Calculated properties

silicon carbodiimide nitride in #41, Be-for-Si substitution / HSE06 hybrid DFT (remark: the host's gap may be too narrow) / donor level (1+/0) above Ev: 0.44 eV / donor ionization energy (1+/0): 5.35 eV / acceptor ionization energy (0/1−): 0.97 eV / acceptor level (0/1−) below Ec: 4.81 eV / double acceptor level (1−/2−) above Ev: 1.71 eV / double acceptor level (1−/2−) below Ec: 4.07 eV
SiCl₂N(C(CH₃)(NCH₃))(CH₃) at the Co/Si-terminated CoSi₂(110) surface / rev-vdW-DF2 / C-C bond length of the adsorbed species: 1.51 Å / intramolecular N–Si bond length of the adsorbed species: 1.93 Å / intramolecular Si–Cl bond length of the adsorbed species: 2.11 Å
ferroelectric o-phase (Pca21) HfO₂ (001) layer between two grounded Ti-terminated TiB₂ (0001) contacts, 8 cation layers, mismatch taken up by straining the AlB₂-type TiB₂, abrupt interfaces, no domain walls, P = 0 taken at cubic fluorite / r²SCAN+rVV10 (remark: not checked against measurements) / E⊥ in the film (normal to the film plane, negative if opposing P): -2.5 MV/cm
gallium zinc oxide (amorphous, 1 Ga per 1 Zn), Zn atom (bonded to 4 O; 3.80 Å from the defect) at an O vacancy holding one H (charge -1; as H on metal; the missing O was bonded to 1 Ga and 2 Zn; nearest metals Zn at 1.5 Å, Zn at 2.1 Å, Ga at 2.7 Å, Ga at 2.9 Å and Ga at 3.4 Å) / r2SCAN meta-GGA (remark: not checked against measurements; a learned potential made the glass; metals trap two of the electrons; without the cell's charged background, about 0.2 eV higher per unit of positive charge; with the core hole its sign may differ) / initial-state ΔBE(Zn 1s) vs. the Zn mean in the defect-free film: 0.15 eV / ΔEB(Zn 1s, initial state) with respect to the same site in the defect-free cell: -0.12 eV
indium gallium oxide (amorphous, 1 In per 2 Ga), O atom (bonded to 1 In and 2 Ga; to 2 In and 2 Ga without the defect; 3.73 Å from the defect) at an O vacancy (charge +2; the missing O was bonded to 3 In and 1 Ga; nearest metals In at 2.3 Å, In at 2.3 Å, Ga at 2.5 Å, In at 2.9 Å and Ga at 3.6 Å) / r2SCAN meta-GGA (remark: not checked against measurements; a learned potential made the glass; includes a lasting rearrangement of the glass; without the cell's charged background, about 0.2 eV higher per unit of positive charge; with the core hole its sign may differ) / initial-state ΔBE(O 1s) vs. the O mean in the defect-free film: -0.02 eV / ΔEB(O 1s, initial state) with respect to the same site in the defect-free cell: 0.17 eV
Ir(C2H4)2(acac) adsorbed on Ir(111) precovered with 15.5 Zn per nm², 1.61 nm² cell, acac: acetylacetonate / rev-vdW-DF2 (remark: this method missed its lab check on clean surfaces; it may split as it lands; it binds differently on the clean surface) / change in E_ads with respect to the pristine surface (positive = less strongly bound): 1.66 eV
wolfram in #229, periodically ordered alloy containing 1 Ge_W per 16 W lattice sites, charge-neutral W₁₅Ge cell with Pm-3m symmetry, uniaxial tensile loading along [100], all other stress components relaxed to zero / RPBE (remark: not checked against measurements; earlier instabilities weren't tested) / ideal tensile strength (first maximum of the true stress): 21.7 GPa / engineering tensile strain at peak stress: 13.8 % / relative change in ideal tensile strength (ITS) compared with the undoped material: -20.6 %
amorphous In-Ga-Zn oxide (In:Ga:Zn = 2:1:3), Zn atom (bonded to 3 O and 1 H; to 4 O without the defect; 1.72 Å from the defect) at an O vacancy holding one H (charge +1; as H on metal; the missing O was bonded to 1 Ga and 3 Zn; nearest metals Zn at 1.8 Å, Zn at 2.0 Å, Zn at 2.3 Å, Ga at 2.9 Å and Zn at 3.4 Å) / r2SCAN meta-GGA (remark: not checked against measurements; a learned potential made the glass; without the cell's charged background, about 0.2 eV higher per unit of positive charge; with the core hole its sign may differ) / initial-state ΔBE(Zn 1s) vs. the Zn mean in the defect-free film: 0.41 eV / ΔEB(Zn 1s, initial state) with respect to the same site in the defect-free cell: 0.49 eV